1. RuSi (Pm-3m), free-standing 0.81 nm diameter [100] nanowire, 12 atoms per repeat, as Ru6Si6, 300 K, current along the wire: PBEsol + non-self-consistent spin-orbit coupling on rescaled r²SCAN geometries (remark: not checked against measurements; functionals differ widely on its moments; its moments gain little, and may vanish with more k-points) ballistic conductance (Fermi level shifted by -0.2 eV) 5.54 G₀, ballistic conductance (Fermi level shifted by -0.1 eV) 6.53 G₀, ballistic conductance (Fermi level shifted by +0.1 eV) 5.24 G₀, ballistic conductance (Fermi level shifted by +0.2 eV) 5.17 G₀
2. rocksalt MgO with 4 Mg replaced by Be in a supercell of 16 formula units, (001)-oriented film, -1% biaxial epitaxial strain, one SQS supercell, P1 symmetry, apc ≤ bpc: LDA (remark: the same calculation in PBEsol on the r2SCAN+rVV10 structure missed its lab check) optical permittivity along a 3.13, optical permittivity along b 3.14, optical permittivity along c 3.15
3. AlH(N(CH₃)₃)* → AlH* + N(CH₃)₃* on Al/Ni-terminated NiAl(110): harmonic transition-state theory on r²SCAN+rVV10//rev-vdW-DF2 (remark: the same calculation in rev-vdW-DF2 missed its lab check on barriers) log10 of the forward rate constant in s⁻¹ (200 °C) 5.7, log10 of the forward rate constant in s⁻¹ (300 °C) 7.1, log10 of the forward rate constant in s⁻¹ (400 °C) 8.0, log10 of the backward rate constant in s⁻¹ (300 °C, per site at unit coverages) 7.9
4. (101)-oriented α-cristobalite SiO₂ with a single-silanol surface concentration of 4.9 × 10¹⁴ cm⁻², surface O atom (bonded to Si, and to Mg of the adsorbate; accepting an H bond from N; level with the adsorbate-free surface's top heavy atom; one of 2 alike) beside reacted bis(N,N'-diisopropylacetamidinato)magnesium (turned into C16H36MgN4 (with H2 from the slab, on O)), θ = 0.61 nm⁻²: r²SCAN ΔSCF on r²SCAN+rVV10 geometries (remark: its lab check passed, but had no case like this; other products may be lower) core-level O 1s binding energy (from the vacuum level of the adsorbate-free surface, calibrated to one measured line) 536.08 eV, core-level O 1s binding-energy shift (relative to the substrate's own line) -1.89 eV, initial-state part of the O 1s shift (relative to the substrate's own line) -1.44 eV, final-state (screening) part of the O 1s shift (relative to the substrate's own line) -0.45 eV
5. pair of neutral O and Fe atoms in vacuum, lowest state found, E(AB) − E(A) − E(B): scalar-relativistic CCSD(T) (remark: not checked against measurements) interaction energy (0.9 Å apart) 35.18 eV, interaction energy (1 Å apart) 19.17 eV, interaction energy (1.1 Å apart) 9.410 eV, interaction energy (1.2 Å apart) 3.385 eV, interaction energy (1.3 Å apart) -0.498 eV, interaction energy (1.4 Å apart) -2.543 eV
6. rupture of the silicon–carbon bond of the low-k organosilicate model compound Si(OH)₂F-CH₃ by HF in an aqueous medium, 3 additional explicit water molecules, 1 M etchant, associative mechanism: DLPNO-CCSD(T)/CBS//B3LYP-D4 plus ωB97M-V/SMD solvation (remark: this method missed its lab check) Gibbs energy of the reactant complex relative to the separated reactants (25 °C) 25.5 kJ/mol, Gibbs energy of the first transition state relative to the separated reactants (Si-F forms and H transfer, 25 °C) 59.3 kJ/mol, Gibbs energy of the intermediate relative to the separated reactants (adduct, 25 °C) 47.8 kJ/mol, Gibbs energy of the second transition state relative to the separated reactants (Si-C breaks and 2 H transfers, 25 °C) 159.6 kJ/mol, Gibbs energy of the product complex relative to the separated reactants (25 °C) -94.8 kJ/mol
7. unsupported 6-cation-layer Hf₀.₅Zr₀.₅O₂ (001) slab cleaved from the tetragonal P42/nmc phase, hkl relative to a 3.6 Å × 3.6 Å × 5.2 Å cell, alternating Hf and Zr cation planes, unpassivated: r²SCAN+rVV10 (remark: not checked against measurements) surface stress along the cell's 5.06 Å edge (positive if tensile) 2.04 N/m, surface stress perpendicular to the cell's 5.06 Å edge (positive if tensile) 2.13 N/m, magnitude of the shear surface stress along the cell's 5.06 Å edge 5.99 N/m
8. baddeleyite (ZrO₂), H at an interstitial site complexed with an O self-interstitial, charge -1, C1 symmetry, local vibrational mode: the 3rd highest of 3, a bend or wag of H across its bond to O: r2SCAN (remark: may lie within the host's longitudinal optical band) isotope shift of the harmonic wavenumber (¹⁸O in place of ¹⁶O at the defect's O) -4.4 cm-1
9. gaseous RuF3, name: ruthenium trifluoride: ωB97M-V//ωB97X-D3(BJ) (remark: not checked against measurements; a ground state's spin is unsure) adiabatic ionization energy 10.71 eV
10. Ce-substituted Pca2₁ HfO₂, 6.25% of cation sites, ε = -1% (biaxial), (001) film, Hf₃₀Ce₂O₆₄ SQS supercell, uniform P reversal, spacer and polar layers trading places: r2SCAN (remark: the same calculation in r2SCAN+rVV10 missed its lab check; real films switch at far lower fields) intrinsic coercive field from the path's steepest slope (forward) 17.3 MV/cm, intrinsic coercive field from the path's steepest slope (backward) 17.3 MV/cm
11. O-precovered Mo(110) (8.0 O per nm²) with adsorbed MoOI₂, 1.12 nm² surface supercell: rev-vdW-DF2 (remark: this method missed its lab check on clean surfaces; the layer rearranges into a higher form than its reference, and a lower one may exist; an adsorbed state may be short-lived) change in adsorption energy from the clean surface (positive if weaker) 1.64 eV
12. polar orthorhombic (Pca21) ZrO₂ with Zn on 3.12% of the cation sites and compensating vacancies on 1.56% of the O sites, one Zr₃₁ZnO₆₃ quasi-random supercell as a single-domain (111) film, equibiaxial strain of 0%, Voigt axes set with 1 on the long axis and 3 on the polarization vector counted from the fluorite structure: r²SCAN+rVV10 (remark: not checked against measurements) elastic constant C44 80 GPa, elastic constant C55 79 GPa, elastic constant C66 113 GPa